Simulation summary

| formula | symmetry | case | method | calculated energy band gap [eV] |
|---|---|---|---|---|
| V6SnSb | Pm-3 | - | PBEsol | 0.0 |
| BaSiF6 | R-3m | [0001] axis strained uniaxially by +1% | LDA | 7.8 |